## polar tetragonal (P4mm) BaTiO$_3$(001) slab between the (001) faces of two short-circuited platinum electrodes, 17 cation planes, BaO-terminated, fcc Pt strained to the film, abrupt single-domain model, Sr in place of all the outermost cations at the top interface, polarized away from the top interface
r2SCAN+rVV10 results
remark: not checked against measurements
out-of-plane zero-field polarization of the structure in the film's middle: 36.6 μC/cm²
electric displacement field in the film's middle: 37.0 μC/cm²
out-of-plane strain in the film's middle (relative to the bulk at the same in-plane lattice): 0.2 %
mean out-of-plane polar cation-anion offset in the bulk: 0.14 Å

## polar tetragonal (P4mm) PbZr$_{0.5}$Ti$_{0.5}$O$_3$(001) slab between the (001) faces of two short-circuited iridium electrodes, 17 cation planes thick, ending in PbO, ordered alloy, fcc Ir strained to fit the film, abrupt single-domain model
r2SCAN+rVV10 results
remark: not checked against measurements
out-of-plane zero-field polarization of the structure in the film's middle: 85.9 μC/cm²
electric displacement field in the film's middle: 86.1 μC/cm²
out-of-plane strain in the film's middle (relative to the bulk at the same in-plane lattice): 0.3 %
mean out-of-plane polar cation-anion offset in the bulk: 0.42 Å

## Ru/o-ZrO$_2$/Ru stack in short circuit ((111)-oriented Pca2_1 film, (0001)-oriented metal), 6 cation planes thick, hcp Ru strained to fit the film, abrupt single-domain model, polarization counted from cubic fluorite, with 1/2 O removed and 1/2 N added for each outermost cation at its top interface, polarized toward the top interface
r2SCAN+rVV10 results
remark: not checked against measurements
out-of-plane zero-field polarization of the structure in the film's middle (counted from cubic fluorite): 30.1 μC/cm²
electric displacement field in the film's middle: 29.6 μC/cm²
out-of-plane strain in the film's middle (relative to the bulk at the same in-plane lattice): 0.1 %
mean out-of-plane polar cation-anion offset in the bulk: 0.17 Å

## wurtzite-phase Al$_{0.67}$Sc$_{0.33}$N(0001) layer between two molybdenum (110) contacts held at the same potential, 8 cation planes thick, ordered alloy with zigzag chains of the rarer cation, bcc Mo strained to fit the film, abrupt single-domain model, with 1/3 H added for each outermost cation at its top interface, polarized toward the top interface
r2SCAN+rVV10 results
remark: not checked against measurements
out-of-plane zero-field polarization of the structure in the film's middle (counted from the layered hexagonal structure): 109.0 μC/cm²
electric displacement field in the film's middle: 109.9 μC/cm²
out-of-plane strain in the film's middle (relative to the bulk at the same in-plane lattice): 0.4 %
mean out-of-plane polar cation-anion offset in the bulk: 0.50 Å

## wurtzite-phase ZnO (0001) layer between two grounded Re (0001) contacts, N = 8 cation planes, hexagonal close-packed Re strained to the film, monodomain
r2SCAN+rVV10 results
remark: not checked against measurements; an interface reacted; a band edge is near the Fermi level in r2SCAN+rVV10, so carriers may spill into the film
out-of-plane zero-field polarization of the structure in the film's middle (counted from the layered hexagonal structure): 87.4 μC/cm²
electric displacement field in the film's middle: 89.4 μC/cm²

## W/o-ZrO$_2$/W stack in short circuit ((001)-oriented Pca2_1 film, (110)-oriented metal), 8 cation planes thick, bcc W strained to fit the film, abrupt single-domain model, polarization counted from cubic fluorite, with 1/2 F added for each outermost cation at its top interface, polarized toward the top interface
r2SCAN+rVV10 results
remark: not checked against measurements
out-of-plane zero-field polarization of the structure in the film's middle (counted from cubic fluorite): 55.4 μC/cm²
electric displacement field in the film's middle: 55.8 μC/cm²
out-of-plane strain in the film's middle (relative to the bulk at the same in-plane lattice): -0.2 %
mean out-of-plane polar cation-anion offset in the bulk: 0.29 Å

## polar orthorhombic Hf$_{0.5}$Zr$_{0.5}$O$_2$(111) thin film (space group Pca2_1) with iridium (111) top and bottom electrodes shorted together, 6 cation planes thick, ordered alloy, fcc Ir strained to fit the film, abrupt single-domain model, polarization counted from cubic fluorite, with 1/2 F added for each outermost cation at its top interface, polarized toward the top interface
r2SCAN+rVV10 results
remark: not checked against measurements
out-of-plane zero-field polarization of the structure in the film's middle (counted from cubic fluorite): 37.7 μC/cm²
electric displacement field in the film's middle: 38.5 μC/cm²
out-of-plane strain in the film's middle (relative to the bulk at the same in-plane lattice): -0.4 %
mean out-of-plane polar cation-anion offset in the bulk: 0.17 Å

## shorted metal-ferroelectric-metal structure of Pca2_1 Hf$_{0.5}$Zr$_{0.5}$O$_2$(001) with Ti-terminated TiN(111) as top and bottom electrodes, t = 8 cation planes, cation-ordered alloy, rock-salt TiN strained to lattice-match the film, sharp single-domain model, P measured from the cubic fluorite phase, Al substituted for the electrode metal in its first plane at the top interface, P directed away from the top interface
r2SCAN+rVV10 results
remark: not checked against measurements; the film became distorted at an interface
out-of-plane zero-field polarization of the structure in the film's middle (counted from cubic fluorite): 51.5 μC/cm²
electric displacement field in the film's middle: 50.4 μC/cm²
out-of-plane strain in the film's middle (relative to the bulk at the same in-plane lattice): 0.2 %
mean out-of-plane polar cation-anion offset in the bulk: 0.29 Å

## shorted capacitor of monoclinic (P21/c) Hf$_{0.5}$Zr$_{0.5}$O$_2$ (001) between O-ended IrO$_2$(100) electrodes, 8 cation planes thick, ordered alloy, clamped to the polar phase's lattice, twofold axis a along the polar phase's long axis, rutile IrO2 strained to fit the film, abrupt single-domain model
r2SCAN+rVV10 results
remark: not checked against measurements
out-of-plane zero-field polarization of the structure in the film's middle (counted from cubic fluorite): 1.4 μC/cm²
electric displacement field in the film's middle: 2.0 μC/cm²
out-of-plane strain in the film's middle (relative to the bulk at the same in-plane lattice): 0.4 %

## Hf/o-ZrO$_2$/Hf stack in short circuit ((001)-oriented Pca2_1 film, (0001)-oriented metal), monodomain layer 8 cation planes thick, abrupt junctions, hcp Hf strained to be commensurate with it, P taken as the difference from cubic fluorite
r2SCAN+rVV10 results
remark: not checked against measurements
out-of-plane zero-field polarization of the structure in the film's middle (counted from cubic fluorite): 52.8 μC/cm²
electric displacement field in the film's middle: 52.4 μC/cm²
out-of-plane strain in the film's middle (relative to the bulk at the same in-plane lattice): 0.2 %
mean out-of-plane polar cation-anion offset in the bulk: 0.29 Å

## zero-bias junction of w-Al$_{0.86}$B$_{0.14}$N(0001) with Nb-terminated NbN(111) on both sides, 8 cation planes across the film, ordered cation sublattice with zigzag chains of the minority species, film's in-plane lattice imposed on NaCl-type NbN, no domain walls
r2SCAN+rVV10 results
remark: not checked against measurements; an electrode reconstructed; an interface reacted
out-of-plane zero-field polarization of the structure in the film's middle (counted from the layered hexagonal structure): 140.0 μC/cm²
electric displacement field in the film's middle: 141.1 μC/cm²
out-of-plane strain in the film's middle (relative to the bulk at the same in-plane lattice): 0.2 %

## wurtzite-type Al$_{0.86}$Sc$_{0.14}$N(0001) layer contacted on both sides by grounded WSi$_2$(110) electrodes, 8 cation planes thick, ordered alloy with zigzag chains of the rarer cation, tetragonal WSi2 strained to fit the film, abrupt single-domain model
r2SCAN+rVV10 results
remark: not checked against measurements; the electrode is strained by up to 7.7%; an electrode reconstructed
out-of-plane zero-field polarization of the structure in the film's middle (counted from the layered hexagonal structure): 125.4 μC/cm²
electric displacement field in the film's middle: 126.5 μC/cm²
out-of-plane strain in the film's middle (relative to the bulk at the same in-plane lattice): 0.2 %